Relaxed structures from a DFT study of these cases:
- an O vacancy with added OH near the interface of nitrided SiO2 on the polar faces of 4H-SiC
- an O vacancy near the interface of nitrided SiO2 on the polar faces of 4H-SiC

They can include metastable forms and reference structures, such as a clean host or a free molecule. Learned potentials proposed many of the starting structures, and made any amorphous part.

A periodic cell (C83H4N13O62Si122, charge +1), relaxed in r2SCAN:
284
Lattice="11.0972 0 0 -0.4268 11.089 0 -0.4669 -0.38 26.8402" pbc="T T T"
C 7.984 0.7 0.546
C 2.026 2.058 0.715
C 3.286 7.288 0.696
C 0.208 7.947 0.689
C 10.128 2.938 0.798
C 6.341 6.514 0.756
N 5.005 1.376 0.926
C 1.214 5.057 0.865
N 8.374 8.785 0.889
N 5.405 9.565 0.869
N 2.449 10.249 0.944
N 10.543 10.97 0.9
N 7.095 3.606 0.973
N 4.193 4.283 0.974
N 9.25 5.823 1.009
Si 9.729 1.134 1.308
Si 5.027 7.852 1.28
Si 1.994 8.55 1.333
Si 10.046 9.288 1.295
Si 7.103 10.006 1.254
Si 1.576 0.323 1.36
Si 6.68 1.901 1.351
Si 3.757 2.587 1.361
Si 0.763 3.331 1.425
Si 8.776 4.134 1.431
Si 5.842 4.775 1.435
Si 2.944 5.513 1.426
Si 8.049 7.075 1.404
Si 4.139 10.757 1.361
Si -0.158 6.248 1.467
C 9.683 1.132 3.216
C 6.71 1.855 3.245
C 4.994 7.772 3.2
C 1.993 8.496 3.232
C 10.126 9.238 3.212
C 7.129 10.027 3.187
C 1.578 0.377 3.252
C 3.713 2.59 3.261
C 0.745 3.332 3.294
C 8.831 4.087 3.301
C 5.856 4.827 3.304
C 2.882 5.562 3.296
C -0.119 6.286 3.32
C 7.98 7.056 3.281
C 4.142 10.732 3.252
Si 8.838 10.485 3.844
Si 6.276 0.139 3.876
Si 3.287 0.868 3.89
Si 0.3 1.603 3.883
Si 8.407 2.351 3.888
Si 5.426 3.088 3.897
Si 2.453 3.827 3.911
Si 10.547 4.559 3.921
Si 7.557 5.327 3.92
Si 4.583 6.062 3.903
Si 1.591 6.785 3.906
Si 9.69 7.537 3.904
Si 6.699 8.296 3.858
Si 3.71 9.005 3.862
Si 0.722 9.737 3.872
C 6.276 0.136 5.783
C 3.29 0.872 5.789
C 0.301 1.606 5.78
C 8.412 2.349 5.786
C 5.433 3.092 5.791
C 2.448 3.833 5.799
C 10.549 4.567 5.804
C 7.558 5.323 5.805
C 4.581 6.062 5.795
C 1.588 6.789 5.8
C 9.689 7.536 5.795
C 6.695 8.281 5.772
C 3.712 9.002 5.775
C 0.727 9.735 5.775
C 8.836 10.479 5.756
Si 1.582 0.369 6.395
Si 9.69 1.108 6.389
Si 6.707 1.858 6.41
Si 3.728 2.599 6.407
Si 0.737 3.334 6.404
Si 8.834 4.083 6.402
Si 5.852 4.823 6.416
Si 2.877 5.562 6.411
Si -0.127 6.303 6.406
Si 7.979 7.049 6.413
Si 4.995 7.783 6.413
Si 2.008 8.512 6.417
Si 10.118 9.257 6.407
Si 7.129 9.997 6.401
Si 4.141 10.728 6.407
C 1.585 0.365 8.283
C 9.691 1.104 8.277
C 6.707 1.861 8.309
C 3.734 2.603 8.293
C 0.738 3.336 8.293
C 8.829 4.088 8.282
C 5.849 4.821 8.312
C 2.879 5.562 8.297
C -0.131 6.309 8.29
C 7.982 7.045 8.313
C 4.994 7.777 8.312
C 2.007 8.511 8.323
C 10.12 9.26 8.309
C 7.128 9.994 8.304
C 4.14 10.726 8.313
Si -0.115 -0.105 8.93
Si 7.988 0.628 8.927
Si 4.997 1.366 8.934
Si 2.036 2.079 8.886
Si 10.096 2.838 8.862
Si 7.131 3.593 8.928
Si 4.145 4.327 8.943
Si 1.165 5.095 8.888
Si 9.269 5.807 8.926
Si 6.273 6.547 8.94
Si 0.294 8.022 8.947
Si 8.413 8.771 8.936
Si 5.421 9.495 8.942
Si 3.289 7.279 8.953
Si 2.43 10.235 8.95
C 10.089 2.837 10.72
C -0.108 -0.096 10.848
C 7.99 0.632 10.837
C 4.992 1.366 10.84
C 2.047 2.07 10.755
C 7.138 3.597 10.833
C 1.166 5.107 10.756
C 9.273 5.805 10.837
C 6.277 6.546 10.844
C 8.416 8.778 10.84
C 4.148 4.33 10.861
C 3.28 7.272 10.867
C 0.281 8.019 10.865
C 5.415 9.485 10.852
C 2.424 10.229 10.87
Si 0.737 3.336 11.154
Si 9.712 1.144 11.425
Si 6.698 1.871 11.428
Si 8.868 4.07 11.418
Si 7.99 7.048 11.439
Si 1.593 0.396 11.502
Si 3.706 2.604 11.463
Si 5.865 4.824 11.476
Si 2.846 5.543 11.489
Si -0.117 6.279 11.487
Si 4.986 7.752 11.494
Si 1.986 8.496 11.491
Si 10.121 9.28 11.476
Si 7.12 9.996 11.452
Si 4.138 10.725 11.461
C 0.738 3.328 12.883
C 6.685 1.879 13.321
C 8.001 7.057 13.315
C 9.727 1.172 13.357
C 3.694 2.615 13.386
C 8.905 4.056 13.357
C 5.908 4.833 13.401
C 2.826 5.506 13.435
C 4.969 7.723 13.425
C 1.968 8.487 13.381
C 10.115 9.315 13.396
C 7.112 10.006 13.353
C 4.135 10.714 13.361
C 1.593 0.418 13.505
C -0.126 6.255 13.451
Si 8.407 2.363 13.823
Si 6.251 0.147 13.939
Si 0.375 1.845 13.914
Si 2.217 3.744 13.898
Si -0.361 4.39 13.906
Si 7.662 5.337 13.926
Si 3.682 8.982 13.94
Si 8.806 10.546 13.935
Si 3.334 0.892 14.014
Si 5.422 3.135 13.995
Si 9.681 7.583 13.965
Si 6.696 8.258 13.981
Si 4.55 5.965 14.061
Si 1.57 6.736 14.095
Si 0.723 9.744 14.084
C 0.738 3.305 15.209
H 6.713 8.258 15.464
O 3.639 0.988 15.643
O 8.391 2.22 15.622
O 7.986 5.395 15.554
O 3.491 8.951 15.566
O 8.563 10.785 15.584
N 6.29 0.4 15.698
O 4.552 5.668 15.703
N 9.504 7.776 15.677
N 5.446 3.1 15.773
N 0.739 9.429 15.832
N 1.637 6.798 15.876
H 7.962 2.98 16.06
Si 7.871 0.641 16.256
Si 5.047 1.471 16.316
H 0.73 3.283 16.299
Si 2.14 8.441 16.311
Si 8.998 6.321 16.444
Si 5.015 4.5 16.75
O 10.365 5.443 16.72
Si -0.615 8.772 16.713
Si 0.623 6.257 17.2
O 6.14 5.161 17.721
O 8.215 6.774 17.75
O 0.028 7.684 17.739
O 7.891 0.902 17.803
O 3.915 3.92 17.825
O 2.596 8.423 17.837
O 9.747 9.694 17.823
O 4.913 1.518 17.928
Si 6.877 6.352 18.541
O 1.171 5.656 18.621
O 5.952 7.673 18.694
O 0.289 0.642 18.815
Si 3.996 2.592 18.775
O 2.517 1.988 18.974
Si 10.018 10.467 19.221
Si 7.613 0.387 19.328
O 6.029 10.338 19.327
Si 2.47 8.853 19.378
O 2.083 10.423 19.383
Si 1.722 0.737 19.579
O 9.009 -0.234 19.784
Si 5.536 8.83 19.757
O 7.444 5.809 19.94
Si 0.688 6.371 20.044
O 3.95 8.773 20.01
O 10.145 6.214 20.117
O 1.432 7.835 20.103
O 7.411 1.747 20.159
O 4.636 2.823 20.225
O -0.377 9.803 20.555
Si 8.811 5.526 20.768
O 8.927 3.897 20.879
O 6.242 8.443 21.147
O 1.401 0.864 21.172
Si 7.919 2.721 21.372
O 1.194 5.644 21.401
Si 5.125 2.625 21.757
Si 0.204 10.666 21.834
O 6.545 3.395 21.923
O 7.582 10.439 22.149
O 5.436 1.079 22.153
O 8.573 6.154 22.224
O 8.655 1.839 22.513
Si 6.605 9.21 22.51
O 10.514 0.029 22.772
O 3.972 3.124 22.752
O 1.261 9.9 22.792
Si 8.963 0.324 23.009
Si 1.292 5.781 23.008
O 5.3 9.809 23.24
O 2.347 6.922 23.444
Si 5.273 0.238 23.532
Si 7.729 6.621 23.503
O 7.345 8.177 23.461
O 1.825 4.373 23.564
O 6.396 5.717 23.663
O -0.104 6.129 23.732
O 3.711 0.228 23.857
Si 3.181 3.663 24.048
Si 2.032 10.357 24.155
O 8.611 -0.002 24.57
O 4.589 7.321 24.696
O 6.134 0.864 24.774
O 4.203 4.68 24.78
Si 5.297 5.865 24.83
O 8.634 6.537 24.817
Si 2.992 7.525 24.791
O 2.573 9.061 24.929
O 1.5 0.13 25.119
O 2.651 2.529 25.073
Si 10.124 6.049 25.098
O -0.056 2.157 25.205
O 8.268 2.359 25.346
Si 7.595 0.86 25.514
O 9.977 4.466 25.458
Si 1.421 1.65 25.679
Si 9.732 2.908 25.819
O 2.526 6.702 26.119
O -0.286 7.142 26.12
O 6.133 5.864 26.207
H 0.791 4.683 26.615

A periodic cell (C83H4N13O62Si122, charge -1), relaxed in r2SCAN:
284
Lattice="11.0972 0 0 -0.4268 11.089 0 -0.4669 -0.38 26.8402" pbc="T T T"
C 7.987 0.704 0.545
C 2.03 2.06 0.715
C 3.287 7.289 0.696
C 0.209 7.947 0.687
C 10.132 2.939 0.799
C 6.341 6.514 0.758
N 5.006 1.377 0.927
C 1.217 5.058 0.867
N 8.375 8.786 0.888
N 5.406 9.566 0.869
N 2.451 10.249 0.943
N 10.545 10.97 0.898
N 7.096 3.607 0.973
N 4.195 4.284 0.975
N 9.251 5.823 1.007
Si 9.729 1.135 1.311
Si 5.028 7.853 1.284
Si 1.995 8.55 1.335
Si 10.047 9.288 1.299
Si 7.105 10.008 1.256
Si 1.578 0.324 1.363
Si 6.682 1.902 1.355
Si 3.759 2.588 1.367
Si 0.766 3.332 1.429
Si 8.778 4.134 1.434
Si 5.843 4.776 1.44
Si 2.946 5.515 1.43
Si 8.049 7.075 1.406
Si 4.14 10.758 1.366
Si -0.158 6.249 1.468
C 9.684 1.133 3.214
C 6.71 1.855 3.244
C 4.994 7.772 3.199
C 1.992 8.496 3.231
C 10.126 9.238 3.211
C 7.129 10.029 3.186
C 1.578 0.378 3.251
C 3.713 2.59 3.261
C 0.747 3.333 3.294
C 8.832 4.087 3.3
C 5.856 4.827 3.304
C 2.883 5.563 3.296
C -0.119 6.287 3.318
C 7.98 7.056 3.28
C 4.142 10.732 3.251
Si 8.838 10.486 3.85
Si 6.277 0.139 3.883
Si 3.287 0.869 3.897
Si 0.3 1.604 3.889
Si 8.407 2.351 3.894
Si 5.427 3.088 3.904
Si 2.454 3.828 3.918
Si 10.547 4.56 3.926
Si 7.557 5.327 3.926
Si 4.584 6.062 3.909
Si 1.592 6.786 3.911
Si 9.69 7.538 3.909
Si 6.7 8.297 3.863
Si 3.711 9.005 3.868
Si 0.722 9.738 3.877
C 6.275 0.137 5.782
C 3.289 0.872 5.789
C 0.299 1.606 5.779
C 8.412 2.349 5.784
C 5.432 3.091 5.79
C 2.447 3.832 5.799
C 10.548 4.567 5.803
C 7.558 5.323 5.803
C 4.58 6.061 5.794
C 1.588 6.789 5.798
C 9.688 7.536 5.793
C 6.695 8.282 5.769
C 3.711 9.003 5.773
C 0.726 9.736 5.773
C 8.835 10.479 5.754
Si 1.579 0.369 6.404
Si 9.689 1.108 6.4
Si 6.707 1.858 6.423
Si 3.727 2.598 6.418
Si 0.735 3.333 6.414
Si 8.833 4.082 6.413
Si 5.852 4.822 6.426
Si 2.876 5.561 6.42
Si -0.128 6.303 6.414
Si 7.978 7.049 6.421
Si 4.994 7.783 6.421
Si 2.007 8.512 6.425
Si 10.117 9.258 6.416
Si 7.128 9.998 6.411
Si 4.141 10.729 6.418
C 1.581 0.365 8.281
C 9.688 1.103 8.276
C 6.706 1.861 8.308
C 3.733 2.602 8.293
C 0.735 3.335 8.291
C 8.827 4.086 8.281
C 5.848 4.819 8.311
C 2.877 5.561 8.294
C -0.132 6.308 8.285
C 7.98 7.045 8.309
C 4.991 7.776 8.308
C 2.004 8.511 8.318
C 10.118 9.262 8.306
C 7.126 9.995 8.301
C 4.138 10.728 8.311
Si -0.12 -0.103 8.948
Si 7.986 0.63 8.947
Si 2.034 2.078 8.897
Si 10.092 2.835 8.879
Si 7.13 3.59 8.947
Si 1.162 5.094 8.897
Si 9.268 5.804 8.935
Si 6.271 6.545 8.948
Si 8.411 8.773 8.945
Si 5 1.367 8.952
Si 4.144 4.326 8.955
Si 3.286 7.279 8.96
Si 0.29 8.022 8.956
Si 5.418 9.495 8.952
Si 2.427 10.236 8.959
C 10.084 2.832 10.725
C 7.987 0.633 10.841
C 4.997 1.368 10.845
C 2.045 2.069 10.754
C 7.137 3.594 10.836
C 1.163 5.104 10.755
C 9.273 5.801 10.826
C 6.273 6.542 10.839
C 8.412 8.78 10.83
C 5.41 9.483 10.845
C -0.115 -0.092 10.852
C 4.146 4.329 10.859
C 3.275 7.27 10.86
C 0.276 8.019 10.859
C 2.417 10.231 10.863
Si 0.73 3.332 11.166
Si 8.866 4.066 11.448
Si 7.992 7.047 11.436
Si 1.586 0.396 11.517
Si 9.7 1.145 11.477
Si 6.707 1.87 11.477
Si 3.706 2.601 11.478
Si 5.865 4.818 11.49
Si 2.843 5.54 11.498
Si -0.124 6.278 11.496
Si 4.982 7.75 11.498
Si 1.981 8.497 11.493
Si 10.113 9.283 11.491
Si 7.116 9.998 11.468
Si 4.135 10.726 11.472
C 0.733 3.324 12.888
C 8.902 4.056 13.344
C 8.002 7.052 13.288
C 7.103 10.001 13.337
C 4.129 10.713 13.343
C 9.713 1.172 13.384
C 6.697 1.878 13.352
C 3.691 2.613 13.38
C 5.904 4.825 13.399
C 2.822 5.503 13.432
C -0.129 6.255 13.446
C 4.959 7.716 13.411
C 1.964 8.488 13.374
C 10.105 9.315 13.386
C 1.59 0.42 13.501
Si 0.35 1.838 13.924
Si 2.213 3.734 13.902
Si -0.381 4.383 13.908
Si 7.666 5.33 13.925
Si 3.683 8.99 13.932
Si 6.259 0.148 13.978
Si 3.337 0.888 14.023
Si 8.412 2.376 14.008
Si 5.432 3.116 14.014
Si 9.672 7.59 13.962
Si 6.698 8.252 13.954
Si 8.78 10.552 14.005
Si 4.552 5.956 14.061
Si 1.565 6.736 14.086
Si 0.708 9.747 14.073
C 0.739 3.31 15.207
H 6.717 8.265 15.44
O 7.929 5.491 15.539
O 3.625 0.995 15.644
O 8.511 2.597 15.614
O 3.48 8.939 15.555
O 8.536 10.664 15.607
N 6.236 0.286 15.687
O 4.551 5.655 15.698
N 9.502 7.782 15.675
N 5.397 3.078 15.77
N 0.731 9.437 15.821
N 1.627 6.803 15.867
Si 5.097 1.411 16.297
H 8.293 1.932 16.284
H 0.72 3.289 16.296
Si 2.125 8.448 16.299
Si 8.971 6.336 16.44
Si 7.102 10.452 16.64
Si 5.03 4.475 16.736
O 10.344 5.454 16.707
Si -0.638 8.802 16.701
Si 0.595 6.271 17.174
O 7.768 0.744 17.687
O 6.122 5.183 17.721
O 0.019 7.699 17.722
O 3.931 3.921 17.839
O 8.222 6.776 17.774
O 2.583 8.443 17.829
O 4.898 1.486 17.917
O 9.798 9.72 17.858
Si 6.867 6.359 18.538
O 1.15 5.673 18.606
Si 4.011 2.574 18.747
O 5.938 7.664 18.761
O 0.282 0.698 18.861
O 2.52 2.007 18.991
Si 7.593 0.409 19.248
Si 9.999 10.521 19.233
Si 2.462 8.869 19.366
O 2.066 10.436 19.392
O 5.996 10.379 19.527
Si 1.726 0.761 19.59
O 8.998 -0.167 19.795
Si 5.527 8.841 19.798
O 7.435 5.794 19.942
Si 0.675 6.395 20.017
O 3.927 8.774 20.024
O 7.42 1.798 20.079
O 10.137 6.235 20.126
O 1.413 7.857 20.098
O 4.637 2.8 20.217
O -0.398 9.844 20.578
Si 8.805 5.532 20.756
O 8.951 3.908 20.897
O 1.431 0.879 21.199
O 6.184 8.395 21.211
Si 7.922 2.718 21.315
O 1.193 5.665 21.382
Si 5.142 2.621 21.732
Si 0.205 10.692 21.84
O 6.557 3.396 21.901
O 5.46 1.083 22.163
O 8.569 6.165 22.22
O 7.632 10.37 22.16
O 8.626 1.814 22.472
Si 6.606 9.189 22.532
O 10.534 0.067 22.804
O 3.998 3.121 22.75
O 1.255 9.905 22.803
Si 8.965 0.317 22.987
Si 1.296 5.784 22.982
O 5.334 9.831 23.291
O 2.348 6.923 23.443
Si 5.285 0.256 23.54
O 1.836 4.374 23.532
Si 7.726 6.607 23.501
O 7.321 8.156 23.51
O 6.398 5.691 23.67
O -0.094 6.125 23.73
O 3.718 0.233 23.856
Si 3.187 3.661 24.026
Si 2.041 10.36 24.15
O 8.598 0.016 24.559
O 4.591 7.314 24.694
O 6.122 0.9 24.795
O 4.193 4.68 24.782
Si 5.296 5.857 24.828
O 8.636 6.508 24.815
Si 2.995 7.525 24.786
O 2.585 9.063 24.925
O 1.518 0.128 25.132
O 2.646 2.537 25.061
Si 10.133 6.045 25.091
O -0.052 2.149 25.21
O 8.274 2.374 25.347
Si 7.594 0.875 25.508
O 10.002 4.463 25.464
Si 1.429 1.651 25.679
Si 9.74 2.907 25.821
O 2.525 6.707 26.118
O -0.287 7.144 26.116
O 6.128 5.858 26.209
H 0.797 4.683 26.617

A periodic cell (C83H4N13O62Si122, charge -1), relaxed in r2SCAN:
284
Lattice="11.0972 0 0 -0.4268 11.089 0 -0.4669 -0.38 26.8402" pbc="T T T"
C 7.995 0.71 0.533
C 2.037 2.062 0.715
C 3.296 7.294 0.691
C 0.216 7.951 0.679
C 10.139 2.942 0.795
C 6.347 6.521 0.756
N 5.013 1.384 0.922
C 1.227 5.064 0.867
N 8.383 8.793 0.883
N 5.413 9.573 0.864
N 2.458 10.255 0.94
N 10.553 10.976 0.895
N 7.104 3.616 0.967
N 4.202 4.291 0.974
N 9.26 5.829 1.001
Si 7.112 10.016 1.25
Si 9.736 1.14 1.306
Si 6.69 1.909 1.347
Si 5.035 7.86 1.281
Si 2.002 8.556 1.329
Si 10.055 9.294 1.294
Si 1.585 0.33 1.363
Si 3.767 2.595 1.364
Si 0.774 3.337 1.425
Si 8.787 4.141 1.428
Si 5.851 4.784 1.438
Si 2.954 5.522 1.429
Si 8.058 7.082 1.401
Si 4.147 10.765 1.362
Si -0.149 6.255 1.464
C 1.585 0.386 3.249
C 9.691 1.142 3.21
C 6.718 1.866 3.238
C 5.001 7.782 3.196
C 1.999 8.505 3.226
C 10.133 9.247 3.207
C 7.137 10.038 3.18
C 4.15 10.742 3.247
C 3.72 2.6 3.258
C 0.753 3.342 3.29
C 8.839 4.097 3.294
C 5.864 4.837 3.301
C 2.891 5.574 3.294
C -0.111 6.297 3.314
C 7.988 7.066 3.275
Si 8.845 10.496 3.846
Si 6.284 0.15 3.878
Si 3.295 0.879 3.893
Si 0.307 1.614 3.886
Si 8.415 2.362 3.889
Si 5.434 3.099 3.9
Si 2.461 3.839 3.914
Si 10.555 4.571 3.922
Si 7.565 5.338 3.921
Si 4.591 6.073 3.907
Si 1.598 6.796 3.909
Si 9.697 7.548 3.906
Si 6.707 8.307 3.859
Si 3.717 9.015 3.864
Si 0.729 9.747 3.875
C 6.283 0.15 5.777
C 3.297 0.885 5.784
C 0.307 1.619 5.775
C 8.419 2.364 5.779
C 5.439 3.106 5.786
C 2.454 3.848 5.794
C 10.555 4.582 5.798
C 7.564 5.338 5.799
C 4.587 6.077 5.792
C 1.594 6.804 5.797
C 9.694 7.549 5.79
C 6.702 8.295 5.767
C 3.717 9.016 5.77
C 0.733 9.748 5.771
C 8.843 10.492 5.751
Si 1.588 0.383 6.4
Si 9.696 1.123 6.395
Si 6.714 1.873 6.418
Si 3.733 2.614 6.412
Si 0.742 3.348 6.41
Si 8.84 4.098 6.407
Si 5.858 4.838 6.423
Si 2.882 5.577 6.418
Si -0.122 6.317 6.413
Si 7.985 7.063 6.421
Si 5.001 7.798 6.42
Si 2.014 8.527 6.425
Si 10.123 9.271 6.413
Si 7.135 10.012 6.407
Si 4.148 10.741 6.413
C 1.591 0.382 8.277
C 9.696 1.122 8.27
C 6.711 1.88 8.302
C 3.736 2.621 8.286
C 0.741 3.354 8.286
C 8.833 4.107 8.274
C 5.853 4.84 8.307
C 2.883 5.581 8.294
C -0.128 6.326 8.287
C 7.986 7.063 8.31
C 4.998 7.797 8.31
C 2.011 8.529 8.32
C 10.124 9.277 8.303
C 7.133 10.011 8.298
C 4.146 10.742 8.306
Si -0.11 -0.089 8.938
Si 7.992 0.647 8.938
Si 4.999 1.383 8.939
Si 2.038 2.097 8.891
Si 10.097 2.857 8.871
Si 7.138 3.613 8.938
Si 1.168 5.113 8.895
Si 9.271 5.822 8.941
Si 6.277 6.566 8.949
Si 8.417 8.791 8.947
Si 4.149 4.345 8.951
Si 3.294 7.298 8.962
Si 0.297 8.04 8.957
Si 5.428 9.516 8.955
Si 2.437 10.254 8.96
C 2.046 2.091 10.75
C 10.089 2.861 10.713
C -0.102 -0.077 10.834
C 7.993 0.657 10.826
C 4.991 1.387 10.822
C 7.142 3.626 10.822
C 1.168 5.129 10.753
C 9.273 5.82 10.838
C 6.278 6.57 10.841
C 8.419 8.803 10.839
C 4.15 4.35 10.855
C 3.285 7.293 10.867
C 0.284 8.04 10.863
C 5.424 9.51 10.854
C 2.432 10.251 10.87
Si 0.731 3.356 11.159
Si 9.712 1.172 11.446
Si 6.703 1.902 11.438
Si 7.995 7.07 11.449
Si 1.592 0.415 11.511
Si 3.708 2.62 11.467
Si 8.865 4.075 11.468
Si 5.87 4.845 11.483
Si 2.848 5.562 11.497
Si -0.121 6.298 11.497
Si 4.993 7.779 11.505
Si 1.989 8.519 11.499
Si 10.123 9.307 11.489
Si 7.131 10.031 11.478
Si 4.149 10.753 11.479
C 0.731 3.354 12.882
C 9.742 1.195 13.309
C 6.658 1.918 13.266
C 7.998 7.083 13.313
C 3.685 2.638 13.373
C 8.894 4.059 13.378
C 5.903 4.862 13.393
C 2.826 5.528 13.433
C -0.13 6.277 13.448
C 4.974 7.755 13.424
C 1.972 8.51 13.383
C 10.118 9.339 13.395
C 7.128 10.051 13.365
C 4.149 10.739 13.371
C 1.6 0.44 13.501
Si 0.347 1.855 13.895
Si 2.208 3.757 13.896
Si -0.392 4.402 13.903
Si 7.666 5.345 13.933
Si 3.689 9.015 13.947
Si 6.279 0.226 13.966
Si 3.344 0.915 14.021
Si 5.428 3.151 13.982
Si 9.675 7.614 13.966
Si 6.707 8.305 13.987
Si 8.827 10.615 13.979
Si 8.368 2.312 14.055
Si 4.555 5.994 14.059
Si 1.565 6.755 14.087
Si 0.718 9.769 14.083
C 0.724 3.319 15.201
H 6.71 8.286 15.468
O 9.094 -0.221 15.597
O 3.653 1.009 15.644
O 7.931 5.478 15.559
O 3.479 8.957 15.572
N 6.356 0.554 15.664
N 5.374 3.16 15.746
O 4.543 5.729 15.704
N 9.489 7.81 15.68
N 0.731 9.45 15.836
N 1.622 6.812 15.869
Si 8.044 0.942 16.277
Si 5.092 1.508 16.286
H 0.716 3.288 16.291
Si 2.124 8.455 16.311
Si 8.96 6.363 16.444
H 8.996 2.937 16.605
Si 4.997 4.532 16.73
O 10.325 5.467 16.707
Si -0.64 8.813 16.714
O 8.698 2.21 17.155
Si 0.59 6.273 17.172
O 7.654 0.162 17.699
O 6.102 5.202 17.722
O 0.014 7.699 17.724
O 3.899 3.957 17.83
O 8.199 6.805 17.773
O 2.58 8.428 17.844
O 4.926 1.556 17.907
O 9.751 9.695 17.868
O 1.137 5.657 18.596
Si 6.862 6.354 18.551
Si 3.989 2.603 18.736
O 0.295 0.651 18.832
O 5.941 7.665 18.788
O 2.515 1.978 18.942
Si 9.988 10.504 19.237
Si 7.559 0.254 19.264
Si 2.435 8.834 19.387
O 2.091 10.414 19.416
Si 1.731 0.737 19.572
O 5.967 10.273 19.683
O 9.009 -0.171 19.847
O 7.43 5.769 19.939
Si 5.476 8.749 19.9
O 7.36 1.714 19.983
Si 0.655 6.358 20.017
O 10.122 6.176 20.127
O 1.364 7.832 20.096
O 3.877 8.67 20.081
O 4.573 2.811 20.223
O -0.385 9.828 20.572
Si 8.792 5.458 20.749
O 8.929 3.831 20.824
O 1.424 0.879 21.177
Si 7.892 2.634 21.215
O 6.112 8.261 21.307
O 1.191 5.634 21.376
Si 5.127 2.6 21.718
O 6.557 3.351 21.824
Si 0.209 10.688 21.83
O 5.442 1.059 22.145
O 8.558 6.066 22.227
O 7.662 10.239 22.157
O 8.572 1.723 22.381
Si 6.598 9.109 22.578
O 10.531 0.054 22.791
O 4.021 3.114 22.769
O 1.264 9.911 22.793
Si 8.951 0.255 22.946
Si 1.299 5.763 22.977
O 5.361 9.825 23.326
O 2.352 6.902 23.432
Si 5.293 0.251 23.538
O 1.838 4.353 23.528
Si 7.724 6.526 23.51
O 7.315 8.077 23.554
O 6.391 5.618 23.679
O -0.087 6.116 23.723
O 3.728 0.22 23.86
Si 3.189 3.646 24.033
Si 2.048 10.35 24.146
O 8.576 0 24.526
O 4.597 7.293 24.668
O 6.124 0.922 24.783
O 4.176 4.669 24.806
Si 5.291 5.833 24.831
O 8.639 6.437 24.82
Si 3.001 7.509 24.773
O 2.591 9.046 24.909
O 1.528 0.109 25.137
O 2.651 2.518 25.06
Si 10.149 6.026 25.091
O -0.045 2.12 25.207
O 8.295 2.367 25.326
Si 7.6 0.876 25.487
O 10.049 4.444 25.467
Si 1.436 1.633 25.68
Si 9.757 2.894 25.816
O 2.536 6.704 26.114
O -0.286 7.144 26.108
O 6.127 5.86 26.208
H 0.81 4.688 26.618
